{"formula": "GaN", "case": "Mn_{Ga} center, charge -1, spin 5/2, about C3v symmetry, nucleus: Ga with 4 N at 1.95 Å, 5.18 Å from the atom with the most spin", "xc": "r2SCAN on HSE06 geometries", "remark": "the isotropic part lacks core polarization; in a test radical the isotropic part was over 25% off the all-electron value", "⁶⁹Ga isotropic hyperfine coupling [MHz]": 2.91, "⁶⁹Ga anisotropic hyperfine parameter b (A∥ = a + 2b) [MHz]": 0.26}
{"formula": "cuprite (Cu2O)", "case": "Pt_{Cu} center, atoms exchanged with reservoirs of the pure elements", "xc": "HSE06", "remark": "a hybrid suits this metal reservoir poorly; not checked against measurements", "defect formation energy at mid-gap [eV]": 1.08, "thermodynamically stable charge state at EF = E_VBM + Eg/2 [e]": 0.00, "defect formation energy of the 0 charge state for EF at the valence band edge [eV]": 1.08, "defect formation energy of the -1 charge state for EF at the valence band edge [eV]": 2.25}
{"formula": "clean ruthenium (0001) surface", "case": "H2O adsorbed on a full inhibitor layer of aniline (bound by aniline → C6H6N* + ½ H2; 1.9 per nm²), lateral cell area 1.57 nm², under 10 Pa of gas", "xc": "transition-state theory on optB88-vdW//r2SCAN+rVV10", "remark": "r2SCAN+rVV10 missed its lab check on layers' densities and losses", "base-10 logarithm of the equilibrium fractional coverage of the intact adsorbate at 250 °C, without reactions": -4.9}
{"formula": "single V atom substituted for Mo in free-standing monolayer 2H-MoSe2", "xc": "HSE06", "equilibrium charge state at midgap [e]": -1, "stable charge state, max. [e]": 0.00, "most negative stable charge state [e]": -1}
{"formula": "reaction of [Si(H2SiO4)(OH)3]⁻ with H4SiO4 in water to give [Si(H2SiO4)(H3SiO4)(OH)2]⁻ and H2O", "case": "ligand, in any protonation state: silicate", "xc": "ωB97M-V/C-PCM//B3LYP-D4 with no outer waters", "remark": "not checked against measurements, and ωB97M-V/SMD's mean absolute error on binding constants is 8.1 log units", "base-10 logarithm of the equilibrium constant at 25 °C": 5.0}
{"formula": "amorphous In-Ga-Zn oxide (In:Ga:Zn = 1:3:2)", "case": "O atom (neighbours Ga at 1.86 Å (which has 4 O), Zn at 1.94 Å (4 O), In at 2.14 Å (5 O)), defect-free, quenched sample 5", "xc": "r2SCAN ΔSCF", "remark": "not checked against measurements; a learned potential made the glass", "core-electron binding energy shift ΔCEBE of O 1s from the O mean in the defect-free film [eV]": -0.29}
{"formula": "a-HfO2 (6.7 OH/nm²)", "case": "imidazole adsorbed, 1.19 nm² of surface per supercell", "xc": "r2SCAN+rVV10", "remark": "one patch of a glass that a learned potential made", "shortest distance from the molecule's N to the surface's Hf [Å]": 2.44, "shortest distance from the molecule's H to the surface's O [Å]": 2.22, "net Bader charge of the adsorbed molecule [e]": 0.05}
{"formula": "β-Si3N4", "sg": "P63/m", "case": "interstitial Ti, charge +1, spin 3/2, about S6 symmetry, nucleus: N with 3 Si at 1.73 to 1.74 Å, 3.28 Å from the atom with the most spin, mean of 6 alike", "xc": "r2SCAN on HSE06 geometries", "remark": "in a test radical the isotropic part was over 25% off the all-electron value", "isotropic part of the nitrogen-14 hyperfine tensor [MHz]": 2.07, "¹⁴N anisotropic hyperfine constant b (A∥ = a + 2b) [MHz]": 0.36}
{"formula": "initially bare monoclinic ZrO2(-111), after replacing 6.8 O per nm² by 2 Br each", "case": "1.33 nm² cell", "xc": "HSE06//r2SCAN+rVV10", "remark": "a rebuilt layer, which a real surface needn't reach", "valence band maximum of the slab relative to vacuum [eV]": -7.69, "E_CBM − E_vac of the slab [eV]": -4.07}
{"formula": "the gas-phase reaction BMe2(OCH2CF3) → BMe2 + OCH2CF3", "xc": "CCSD(T)//PBE0-D3(BJ)", "remark": "not checked against measurements", "BDE_298 [kJ mol⁻¹]": 582.2}
{"formula": "the gas-phase reaction B(iPr)3 → BH(iPr)2 + propene", "xc": "PBE0-D3(BJ)", "remark": "not checked against measurements", "ΔH_rxn at 298 K [kJ mol⁻¹]": 130.4, "entropy of reaction, ΔS_rxn (T = 298 K, P = 1 bar) [J/(mol K)]": 193}
{"formula": "am-InGaZnO4", "case": "Zn atom (bonded to 4 O; 3.75 Å from the defect) at an O vacancy holding one H (charge +1; as H on metal; the missing O was bonded to 1 In, 1 Ga and 1 Zn; nearest metals Ga at 1.7 Å, Zn at 2.1 Å, In at 2.3 Å, Zn at 2.8 Å and Zn at 3.0 Å)", "xc": "HSE06 on r2SCAN geometries", "remark": "such values missed their lab check; a learned potential made the glass", "C_Q(⁶⁷Zn) [MHz]": 12.9}
{"formula": "the reaction RhH(PF3)2* → RhH(PF3)* + PF3* on Rh(111)", "xc": "r2SCAN+rVV10//rev-vdW-DF2", "remark": "the same calculation in rev-vdW-DF2 missed its lab check; a bond is so stretched that an adsorbate may be little more than its pieces; a ligand is bound by another atom than usual; the slab's lower magnetic state isn't used", "ETS − EIS, with the adsorbed reactant as initial state [eV]": 0.15}
{"formula": "neutral Y atom interacting with a neutral Tl atom in vacuum", "case": "projectile: Y, target: Tl at rest, energy: lab frame, scattering: classical, potential: repulsive part, state: lowest found", "xc": "scalar-relativistic r2SCAN", "remark": "not checked against measurements", "stopping cross section due to elastic nuclear collisions at 144 eV [eV Å²]": 342, "stopping cross section due to elastic nuclear collisions at 431 eV [eV Å²]": 648, "stopping cross section due to elastic nuclear collisions at 1435 eV [eV Å²]": 1230, "stopping cross section due to elastic nuclear collisions at 4305 eV [eV Å²]": 2040}
{"formula": "Zn_Ni in NiSi2(111) (Si-terminated, site depth 0.7 Å)", "case": "Zn displaced from the lattice site after relaxation", "xc": "rev-vdW-DF2", "signed vertical distance of Zn above the clean slab's top atoms [Å]": 0.95, "off-centre displacement of the zinc atom [Å]": 1.67, "distance from the zinc atom to its nearest silicon neighbor [Å]": 2.44, "Zn Bader charge [e]": 0.20, "largest host-lattice atomic displacement u_max [Å]": 0.13}
{"formula": "gaseous RuH2", "case": "name: ruthenium dihydride", "xc": "B2GP-PLYP-D3(BJ)//ωB97X-D3(BJ)", "remark": "not checked against measurements", "ionisation energy (vertical) [eV]": 8.35, "IE_ad (rearranged cation structure) [eV]": 7.34, "EA_v [eV]": 0.34, "EA_ad [eV]": 0.98, "negative-ion vertical detachment energy [eV]": 1.97}
{"formula": "amorphous InGaZnO_x (In/Ga/Zn molar ratio 4/2/3)", "case": "In atom (neighbours O at 2.08, 2.10, 2.12, 2.13 and 2.22 Å; nearest metal Zn at 2.97 Å; 4.73 Å from the defect) at an O vacancy (charge +1; the missing O was bonded to 3 In; nearest metals In at 2.1 Å, In at 2.1 Å, In at 2.5 Å, Zn at 2.9 Å and In at 3.3 Å)", "xc": "HSE06 on r2SCAN geometries", "remark": "a learned potential made the glass; it may ionize in a larger cell; this form is never the stable one in HSE06", "l = 0 component of the spin population in the atom's PAW augmentation sphere [electrons]": 0.005, "atomic p spin population (PAW sphere) [electrons]": 0.003, "net spin of d character in the atom's projector augmented-wave sphere [electrons]": 0.000}
{"formula": "amorphous InGaZnO_x (In/Ga/Zn molar ratio 2/3/1)", "case": "H atom (neighbours Ga at 1.60 Å (which has 3 O), In at 1.92 Å (5 O); nearest O at 2.43 and 2.50 Å) at an O vacancy holding one H (charge +1; as H on metal; the missing O was bonded to 2 In, 1 Ga and 1 Zn; nearest metals Ga at 1.8 Å, In at 2.1 Å, Zn at 2.5 Å, In at 2.5 Å and In at 3.6 Å)", "xc": "r2SCAN", "remark": "such values missed their lab check, which had only other elements; a learned potential made the glass", "²H quadrupolar coupling constant (C_Q) [MHz]": 0.100, "η (EFG)": 0.09}
{"formula": "perovskite SrTiO3", "case": "(110) film at +0.5% biaxial strain, space group P1", "xc": "r2SCAN+rVV10", "remark": "not checked against measurements; its symmetry isn't settled", "strain energy relative to the unstrained cell [meV per formula unit]": 2.7, "average in-plane stress (tensile positive) [GPa]": 1.6}
{"formula": "reaction of the HF2⁻ anion with Ti(OH)3–OTi(OH)3 (model compound for TiO2) that cleaves the Ti–O linkage in water", "case": "plus 3 explicit H2O, etchant conc. 1 M, route beginning with attachment of the incoming group to the metal", "xc": "ωB97M-V/C-PCM//B3LYP-D4", "remark": "this method missed its lab check; includes the metal's uptake of water; the metal may hold too few waters; forms with a further bridge, which can be much lower, were left out", "Gibbs energy change ΔG for forming the prereaction complex from the separated reactants at 25 °C [kJ mol⁻¹]": -3.0, "Gibbs free energy of the first transition state (Ti-F bond formation and H transfer) relative to the separated reactants at 25 °C [kJ mol⁻¹]": 10.6, "ΔG for forming the first intermediate, with the bond unbroken and a new non-water ligand on the metal, from the separate reactants at 25 °C [kJ mol⁻¹]": -34.2, "Gibbs free energy change ΔG on going from the separated reactants to the second TS (Ti–F bond formation) at 25 °C [kJ mol⁻¹]": -12.8, "Gibbs energy of the 2nd intermediate with respect to the infinitely separated reactants at 25 °C (bond retained, new group other than water coordinated to the metal) [kJ mol⁻¹]": -48.3, "ΔG(separated reactants → H-transfer TS3) at 25 °C [kJ mol⁻¹]": 0.7}
{"formula": "Al(Me-amd)(CH3)2 adsorbed on Co(0001)", "case": "Me-amd: N,N'-dimethylacetamidinate", "xc": "rev-vdW-DF2", "remark": "this method missed its lab check on binding energies", "ΔG_ads (harmonic approximation, 200 °C, 10 Pa) [eV]": 0.00, "ΔG_ads (harmonic approximation, 300 °C, 10 Pa) [eV]": 0.34, "ΔG_ads (harmonic approximation, 400 °C, 10 Pa) [eV]": 0.68}
{"formula": "sublimation 1/2 Ga2(C5H9O2)2(Et)4(s) → GaC9H19O2(g) (C5H9O2 has SMILES [O-]CC1CCCO1)", "case": "hypothetical molecular crystal isostructural with its aluminum counterpart, space group P21/c, 4 formula units per primitive cell", "xc": "rev-vdW-DF2", "remark": "this method missed its lab check on differences between like compounds; this functional's sublimation energies depend on the pseudopotentials", "static-lattice sublimation energy [kJ mol⁻¹]": 130.0, "enthalpy of sublimation at 298 K, estimated as the static sublimation energy minus 2RT [kJ mol⁻¹]": 125.0}
{"formula": "α-quartz SiO2", "case": "C_{Si}-C_{O}, charge state 0, C1 symmetry", "xc": "RPBE at r2SCAN's lattice", "bond length r(C–C) in the defect center [Å]": 1.375, "average C–O distance over 2 O neighbors of the defect C atom closest to O [Å]": 1.343}
{"formula": "polar orthorhombic (Pca21) HfO2 with In on 18.8% of the cation sites and compensating vacancies on 4.69% of the O sites", "case": "stress-free, one quasi-random Hf26In6O61 cell", "xc": "PBEsol", "remark": "not checked against measurements", "B_VRH [GPa]": 195, "G_VRH [GPa]": 81}